Simulation summary

HISS+SOC predicts that the tetragonal C3 Hf1 Ta1 V1 (100) surface [I4mm, tetragonal] (7.8 Å film) (remark: doubtful: it includes the strain energy of another functional's geometry) has a γ_surf of 3.32 J m-2.
r²SCAN+SOC predicts that the (11-20) surface of BaPd2Au [R-3m] (6.9 Å film) has a γ_surf of 0.97 J m-2.